We ran DFT-r2SCAN on Ag1 In1 (space group P4/mmm) (ε<sub>biax</sub> = +1% in the (110) plane) and found that its a-axis lattice constant is 3.086 Å, its unit cell dimension c is 4.337 Å, its calculated density is 8.956 g cm⁻³, its mean distance to the closest neighbouring atom is 3.061 Å, its shortest center-to-vertex distance in the In coordination polyhedron is 3.061 Å and its maximum first-shell bond length around indium is 3.092 Å. When Ge2 Sb1 Sc1 Te5 (space group P3m1) is calculated with DFT (LDA) (remark: doubtful: it includes the strain energy of another functional's geometry), the formation energy from the elements is -0.4 eV atom⁻¹. We ran DFT-PBE on HfZr2TiSi4 (space group Pm) (-2% biaxial strain in the (001) plane) and found that its strain energy E<sub>s</sub> is 13.87 meV atom⁻¹ and its ⟨σ<sub>∥</sub>⟩ (tension positive) is -6.727 GPa. We ran SevenNet-0 (machine-learned potential) on Al1 N8 Sc7 (space group C2/m) (-2.4% strain applied along the [100] axis) and found that its strain energy E<sub>s</sub> is 5.287 meV atom⁻¹ and its σ (uniaxial, tension positive) is -6.590 GPa. When Ge1 S4 Sb1 Y1 (space group I-4m2) is calculated with DFT-PBE, the cell volume per atom is 24 Å^3/atom. We ran DFT-PBEsol on a sheet of W2Se3S and found that its calculated energy band gap is 1.7 eV. When Al1 As1 Ga3 Sb3 (space group R3m) is calculated with DFT-PBEsol, the bulk modulus is 56 GPa. We ran DFT (LDA) on Ag1 In2 Li1 Pt4 (space group P4/mmm) and found that its calculated density is 15.20 g cm⁻³, its mean distance to the closest neighbouring atom is 2.746 Å, its a-axis lattice constant is 4.021 Å, its unit cell dimension c is 7.599 Å and its avg. NN distance at the Li site (12 neighbors) is 2.765 Å. We ran DFT-PBEsol on Pd4SiGe (space group P-6m2) and found that its density of states N(E) averaged over approximately E<sub>F</sub> ± 0.2 eV is 0.482 states/eV per atom. We ran DFT-PBE on Hf3P2S3 (space group P-62m) and found that its calculated density is 7.410 g cm⁻³, its mean distance to the closest neighbouring atom is 2.563 Å, its a-axis lattice constant is 7.097 Å, its unit cell dimension c is 3.563 Å and its avg. NN distance at the P site (6 neighbors) is 2.804 Å. We ran DFT-PBEsol on Fe3 Ni5 Pt4 (space group Amm2) (ε<sub>biax</sub> = +4.5% in the (010) plane) (remark: doubtful: the average over energy may be far from the value at the Fermi level itself, and can even change the other way) and found that its density of states N(E) averaged over approximately E<sub>F</sub> ± 0.4 eV is 0.974 states/eV per atom. When Dy1 Mn4 Sb12 (space group Im-3) is calculated with DFT-PBE, the formation energy from the elements is -0.1 eV atom⁻¹. We ran SevenNet-0 (machine-learned potential) on Hf1 Nb2 O10 Zr2 (space group R-3m) (ε<sub>biax</sub> = +1% in the (0001) plane) and found that its strain energy E<sub>s</sub> is 1.622 meV atom⁻¹ and its ⟨σ<sub>∥</sub>⟩ (tension positive) is 2.359 GPa. When As1 Ga1 In1 N1 (space group R3m) is calculated with DFT (LDA), the bulk modulus is 77 GPa. When Ag2 Pb1 S4 Zn1 (space group I-42m) (ε<sub>biax</sub> = -1.2% in the (100) plane) is calculated with SevenNet-l3i5 (machine-learned potential), the cell volume per atom is 24 Å^3/atom. When TaWN2 (space group Pmm2) (+3% biaxial strain in the (010) plane) is calculated with vdW-DF2, the lowest ω<sub>opt</sub>(Γ) (< 0 if imaginary) is 76.47 cm⁻¹. When Ag1 Mo6 S8 (space group R-3) (+0.75% strain applied along the [1-100] axis) is calculated with DFT-PBE, the cell volume per atom is 19 Å^3/atom. When HfZr3O8 (space group Pmm2) (-2.4% uniaxial strain along [010], other dimensions held) is calculated with DFT-PBEsol, the strain energy E<sub>s</sub> is 8.350 meV atom⁻¹ and the σ (uniaxial, tension positive) is -9.769 GPa. When Nb1 O9 Sr3 Ti2 (space group P4/mmm) is calculated with DFT (LDA), the formation energy from the elements is -3.7 eV atom⁻¹. We ran DFT-PBE on a 2D sheet of Pt1 S8 Sn2 V1 (biaxial strain ε<sub>∥</sub> = -0.8%) and found that its electron work function is 5.9 eV. When Ge1 Hf1 O8 Si2 (space group Imm2) (biaxially strained by +2% in the (001) plane, cell otherwise fixed) is calculated with AM05, the calculated smallest valence-to-conduction band gap at the same k-point is 2.456 eV. We ran DFT (LDA) on Ag1 Cl2 Cu1 (space group P3m1) and found that its directional harmonic mean hole mass ⟨1/m<sub>h</sub>*⟩⁻¹ is 0.665 m₀. We ran SevenNet-l3i5 (machine-learned potential) on Al1 Ga1 In2 S6 (space group R3) (remark: without LO-TO splitting) and found that its highest-frequency Γ mode without LO–TO splitting is 340 cm⁻¹. When Ge3 S2 Se2 Sn1 (space group Pm) (ε<sub>biax</sub> = +3% in the (001) plane) is calculated with rev-vdW-DF2, the cell volume per atom is 24 Å^3/atom.